Simulation summary

AlGaZnGeN4 (Pc, monoclinic), temperature: 300, bands: hse06, doping: 19 by r2SCAN's bands fitted to HSE06's (with spin-orbit coupling) => HSE06+SOC band gap of the bands used (negative for band overlap) 3.87 eV
Ga2Hg3Cu2S2Cl6 (P-1, triclinic), gap: own, wavelength: 1064, thickness: 500 by r2SCAN with independent particles and HSEsol's gap, at 1064 nm => n at 1064 nm (for ħω < direct Eg) 2.20, double refraction at 1064 nm (if that is longer than the direct-gap wavelength) 0.730
CuBe30BSe32 (P-43m), temperature: 300 by Boltzmann equation in PET-MAD, on a structure that the potential relaxed and DFT didn't => directionally averaged lattice contribution to the thermal conductivity at 300 K (MLFF + BTE) 26.81 W/(m·K), κL along the highest-κL direction (BTE, MLIP, 300 K) 26.81 W/(m·K), κL along the lowest-κ direction at 300 K (MLIP, BTE) 26.81 W/(m·K), ratio of maximum to minimum directional lattice thermal conductivity at 300 K from the Boltzmann transport equation with a machine learning interatomic potential 1.00, isotopically pure mean κL at 300 K (MLIP, BTE) 33.70 W/(m·K), average phonon linewidth as a percentage of frequency at 300 K from a BTE calculation with a machine learning potential (MLP) 0.27 %
Zr2Sc6N7 (Fm-3m, cubic) by r2SCAN meta-GGA => formation enthalpy -2.01 eV per atom